Computed values

- substrate-free ZrO2 film with a thickness of 6 cation layers, cut parallel to the (011) plane of the polar Pca21 crystal, polar axis c, with 1 × (F⁻ added on the positive face and O replaced by F on the negative face) per 38 Å² cell: r²SCAN+rVV10 (remark: not checked against measurements) effective co-ordination number of cation layer 1, counting inwards from the face with positive bound polarisation charge 5.5, effective co-ordination number of cation layer 2, counting inwards from the face with positive bound polarisation charge 6.5, effective co-ordination number of cation layer 3, counting inwards from the face with positive bound polarisation charge 6.8, effective co-ordination number of cation layer 4, counting inwards from the face with positive bound polarisation charge 6.6, effective co-ordination number of cation layer 5, counting inwards from the face with positive bound polarisation charge 6.8, effective co-ordination number of cation layer 6, counting inwards from the face with positive bound polarisation charge 5.2
- pristine (101) face of TiO2 in the anatase structure, ordered monolayer of the amine C10H6F17N (R-NH2 → RNH2*, R = 1H,1H,2H,2H-perfluorodecyl), 2.07 molecules per nm², 2 per cell: r²SCAN+rVV10 on rev-vdW-DF2 geometries (remark: not checked against measurements) energy change per molecule on reaction of the gas with the uncoated surface (negative if energy is released) -2.25 eV
- gaseous RuOBr⁻, quintet, anion of: bromooxoruthenium: ωB97X-D3(BJ) zero-point energy 0.078 eV
- In2O3 with an amorphous structure, O atom (neighbours In at 2.03 Å (which has 6 O), In at 2.06 Å (5 O), In at 2.11 Å (6 O)), defect-free, quenched sample 3, 1 eV broadening, energy scale calibrated to ZnO's measured peak: LAK with a full core hole on r²SCAN geometries (remark: not checked against measurements; a learned potential made the glass) maximum cross-section σ_max of the 1st of 3 O K-edge absorption peaks 0.77 Mb, O K-edge absorption cross section at the 2nd of 3 peaks 0.73 Mb, O K-edge XANES intensity at the top of peak 3 of 3 (as a cross section) 0.56 Mb
- Ba5Ga5Sn in P-6m2, r2SCAN structure: HSE06 average carrier speed at the Fermi level 5.28 ×10⁵ m/s
- CaPdCd in Pnma, r2SCAN structure, axes b < a < c: r2SCAN G/A (ballistic) across (001) 0.477 ×10¹⁵ S/m², G/A (ballistic) across (100) 0.439 ×10¹⁵ S/m², G/A (ballistic) across (010) 0.467 ×10¹⁵ S/m², G/A (ballistic) across (110) 0.501 ×10¹⁵ S/m², G/A (ballistic) across (101) 0.451 ×10¹⁵ S/m², G/A (ballistic) across (011) 0.490 ×10¹⁵ S/m²
- titanium nitride in Fm-3m, under a constant hydrostatic pressure of 4 GPa, in tension along [111], other stresses relaxed, stress and strain counted from the hydrostatic state: r2SCAN volume change at 15% tensile strain 8.6 %
- W(110) with 3.5×10¹⁴ cm⁻² Cl adsorbed on the terrace, etch step *WOCl3 + *Cl → WOCl4(g) (the W is an adatom, and takes Cl from the terrace), 1.13 nm² cell: r²SCAN+rVV10 (remark: the saddle covers only part of the step; the saddle may be that of another motion) transition-state Bader charge of the reacting Cl atom -0.57 e
- low quartz (silica), substitutional Sb on the Si site (Sb_{Si}), net spin 1 μB at charge 0 and 0 μB at charge -1, in a metastable form at charge 0: r2SCAN (remark: such energies were too low in their lab check) vertical photoluminescence energy for electron capture at charge 0 1.84 eV, vertical absorption energy for exciting an electron from the defect at charge -1 to the conduction band 4.62 eV, vertical emission energy for radiative capture of a hole by the defect in charge state -1 1.98 eV, vertical photoionization energy for hole emission from charge state 0 4.76 eV
- gaseous RhCl2Br, name: bromodichlororhodium: r²SCAN-D4//ωB97X-D3(BJ) (remark: not checked against measurements; a ground state's spin is unsure; not a one-electron transition, so may not be a spectrum's first strong band) anion vertical detachment energy 4.09 eV
- the reaction Sc(cyclo[CCHCHCHCH])CpCl* → ScCpCl* + cyclo[CCHCHCHCH]* on Al/Sc-terminated Al3Sc(111): rev-vdW-DF2 r(Sc···C) of the scissile bond in the transition structure 3.43 Å, imaginary frequency of the transition state (magnitude, rigid slab) 89 cm^-1, q_ads(TS), net Bader charge -1.21 e, E_ZPE(TS) − E_ZPE(IS) 0.00 eV
- P42/nmc HfO2 containing 6.25 cation% Si and non-compensating O vacancies on 3.12% of the O sublattice, stress-free, one quasi-random Hf30Si2O62 cell: HSE06 (remark: not checked against measurements; the tetragonal cell is distorted, and is tetragonal only on average) minimum pseudocubic lattice parameter 5.026 Å, middle pseudocubic lattice parameter 5.047 Å, maximum pseudocubic lattice parameter 5.193 Å
- wurtzite GaN with As on 2.08% of the anion sites, stress-free, Ga48N47As cell: r2SCAN (remark: not checked against measurements) open-circuit longitudinal sound velocity along the c axis 8.03 km/s
- cleavage of the Si-N bond in Si(OH)3-NHSiH3 (Si3N4 cluster model) by aqueous F⁻ in the presence of NH4⁺, 3 further explicit waters, etchant at 1 mol/L, its parts already together, associative path: ωB97M-V/SMD//B3LYP-D4 (remark: this method missed its lab check) Eel(product complex) − Eel(separated reactants) -68.1 kJ/mol
- substrate-free HfO2 film with a thickness of 8 cation layers, cut parallel to the (110) plane of the polar Pca21 crystal, polar axis c, with 3 HF taken up on each face per 36 Å² cell: r²SCAN on r²SCAN+rVV10 geometries (remark: not checked against measurements) surface formation energy (mean of both faces, relative to the crystal and free HF at 0 K) -1.07 J/m^2, energy with respect to the bulk monoclinic (P21/c) phase and isolated HF at 0 K -242.6 meV per cation, E(parent bulk) − E(monoclinic P21/c bulk) 61.7 meV per cation, adsorption energy per HF relative to the bare film (negative if favorable) -2.195 eV
- InGaZnO4 with an amorphous structure, 24 In atoms, defect-free, quenched sample 5: r2SCAN (remark: not checked against measurements; a learned potential made the glass) In 1s XPS binding energy shift from the all-In average (initial-state approximation, mean of the 12 sites coordinated to 5 O) -0.01 eV, In 1s XPS binding energy shift from the all-In average (initial-state approximation, mean of the 11 sites coordinated to 6 O) 0.00 eV
- an In vacancy with added H near the interface of amorphous Al2O3 on amorphous In3GaZn2O8, 2.3 Å into the amorphous In3GaZn2O8 from interface 1: TASK (remark: one site in one model; one charge is only metastable; the glass itself may hold the carrier; the defect moves or rebonds away from this site; includes a wider rearrangement of the stack; the same calculation in HSE06 missed its lab check) thermodynamic charge-state transition energy (-1/-2) measured from the valence band top of amorphous In3GaZn2O8 -0.05 eV
- the gas-phase reaction Si(CH3)3(N(C(CH3)(NCH(CH3)2))(CH(CH3)2)) → Si(CH3)3(N(C(CH3)(N))(CH(CH3)2)) + CH3CHCH3: ωB97M-V//PBE0-D3(BJ) (remark: not checked against measurements) heat of reaction, ΔH, at 298 K 317.1 kJ/mol
- rutile germanium dioxide in P42/mnm, substitutional Ga on the Ge site (Ga_{Ge}), in its lowest form at each charge: HSE06 (remark: the supercell may bias an open shell's anisotropy; not checked against measurements) change in defect formation energy at -1.5% volumetric strain under hydrostatic deformation, charge state 0 93 meV, change in defect formation energy at +1.5% volumetric strain under hydrostatic deformation, charge state 0 -92 meV, formation energy at -2% (001) biaxial strain relative to the unstrained crystal, q = 0 154 meV, formation energy at +2% (001) biaxial strain relative to the unstrained crystal, q = 0 -137 meV, ΔEf (q = 0) at -1% strain under uniaxial stress along [100] 19 meV, ΔEf (q = 0) at +1% strain under uniaxial stress along [100] -21 meV
- ruthenium in P63/mmc, in tension along [10-11], other stresses relaxed: r2SCAN stored elastic energy at 10.6% elongation 168.9 meV/atom, stored elastic energy at 11.2% elongation 182.5 meV/atom, stored elastic energy at 12.5% elongation 180.4 meV/atom
- Ba2Bi in I4/mmm, r2SCAN structure: PBEsol + Boltzmann transport with a constant mean free path (remark: not checked against measurements; without dispersion, so weakly bound layers or chains may lie too far apart) three-axis-averaged transverse orbital Δρ/ρ(0) at Bℓ = 100 T nm (ℓ the mean free path) 4.1 %, three-axis-averaged transverse orbital Δρ/ρ(0) at Bℓ = 1000 T nm (ℓ the mean free path) 100 %, longitudinal Lorentz-force magnetoresistance Δρ/ρ0 (three-axis mean, B × mean free path = 100 T nm) 2.4 %, longitudinal Lorentz-force magnetoresistance Δρ/ρ0 (three-axis mean, B × mean free path = 1000 T nm) 32 %
- M-phase (P21/c) Hf0.5Zr0.5O2 (-111) film with 5 layers of metal ions and vacuum on both sides, Hf and Zr in alternate planes, with 2 × (O replaced by NH) on each face per 44 Å² cell: r²SCAN+rVV10 (remark: not checked against measurements) average cation Bader charge in cation layer 1 from the surface (averaged over both surfaces) 2.59 e, average cation Bader charge in cation layer 2 from the surface (averaged over both surfaces) 2.66 e, average cation Bader charge in cation layer 3 from the surface (averaged over both surfaces) 2.66 e
- gallium antimonide in F-43m, perfect dislocation with an angle of 60° between Burgers vector and line direction, Burgers vector 1/2⟨110⟩, line along ⟨110⟩, glide plane (111), core structure: glide set, with a 5/7 ring and a single period, dipole array with cores 21 Å apart: r2SCAN (remark: not checked against measurements) d_min(Ga-Sb) at the Ga core 2.58 Å, maximum Ga–Sb bond length at the Ga core 2.84 Å, homonuclear Ga-Ga bond length, Ga core 2.43 Å
- freestanding MoSe2 monolayer with adsorbed SiCl4, coverage 0.66 per nm², intact: rev-vdW-DF2//r²SCAN+rVV10 (remark: not checked against measurements) adsorption energy (negative if bound) -0.35 eV
- B-niobium pentoxide in C2/c, B interstitial (B_{i}): HSE06 (remark: a lower state may be missing; the host's gap is unsure; this method missed its lab check) transition level ε(3+/2+) measured from the VBM 3.42 eV, transition level ε(3+/2+) measured down from the CBM 0.75 eV, transition level ε(2+/+) measured from the VBM 3.80 eV, transition level ε(2+/+) measured down from the CBM 0.37 eV
- gas-phase dissociative ionization e⁻ + AlF3(PMe3) → AlF3 + PMe3⁺ + 2 e⁻: B2GP-PLYP-D3(BJ)//ωB97X-D3(BJ) (remark: not checked against measurements) 0 K thermochemical limit for the reaction 9.24 eV
- bare W(110) surface versus an amorphous Si3N4 surface with 4.3 NH2 per nm² and 4.3 NH per nm², initial uptake of WCl5 with no inhibitor, precursor at 10 Pa: transition-state theory on rev-vdW-DF2//r²SCAN+rVV10 (no better than guessing on published processes) (remark: this method missed its lab check on sticking probabilities; first steps on ideal surfaces, not a film's selectivity; one patch of a glass that a learned potential made; the slab has a lower form; this approach missed its lab check on selectivity; uptake on W(110) may be too high) log10[uptake rate on W(110) / uptake rate on Si3N4] at 250 °C 0.0, log10[uptake rate on W(110) / uptake rate on Si3N4] at 400 °C 0.0, log10[uptake rate on W(110) / uptake rate on Si3N4] at 550 °C 0.0
- gas-phase abstraction from GaF3 by CH3 to form GaF2 and CH3F: PBE0-D3(BJ)//ωB97X-D3(BJ) reaction enthalpy ΔHr (298 K) 38.8 kJ/mol
- 4H-silicon carbide, C vacancy defect next to a C vacancy defect (Vac_{C}–Vac_{C}), in its lowest form at each charge: HSE06 (remark: not checked against measurements) lowest principal value of the elastic dipole tensor for q = +1, EF = E_VBM (positive = expansive) -23.8 eV, middle eigenvalue of the elastic dipole tensor, charge state +1, EF at the valence band maximum (positive for lattice expansion) -1.7 eV, highest principal component of the elastic dipole tensor, P_max (charge state +1, Fermi level at the valence band maximum, positive for expansion of the host) 12.4 eV
- N2 as a molecular interstitial in an amorphous oxide with cation composition In:Zn = 5:1, at a site beside a void where it rests at charge 0 as an N2 molecule, with N bonded to In at 2.53 Å, and N bonded to In at 2.57 Å, Fermi level at the conduction band minimum, against N2 gas: r2SCAN (remark: a learned potential made the glass; not checked against measurements; without dispersion; one site in one model; includes a lasting rearrangement of the glass) E_form, charge state 0 1.01 eV
- polar Pca2₁ phase of Hf0.5Zr0.5O2 with 3.12 cat.% Mg and compensating vacancies on 1.56% of O sites, (001) film at 0% biaxial strain, one quasi-random Zr16Hf15MgO63 cell, single domain, axis 1 the long one and 3 along the polarization as counted from fluorite: LDA (remark: not checked against measurements) C11 395 GPa, C22 394 GPa, C33 388 GPa, C23 135 GPa, C13 129 GPa, C12 162 GPa
- coincidence interface of Cu(111) with Al-terminated α-Al2O3(0001), matched at 13:4 surface cells, rotated by 13.9°, Al2O3 strained by -4.2% and -4.2%: PBEsol (remark: not checked against measurements; an idealized interface; the partner is strained, as a thick film wouldn't be) cleavage energy within the Cu, with the interfacial Cu layer remaining attached 3.03 J/m^2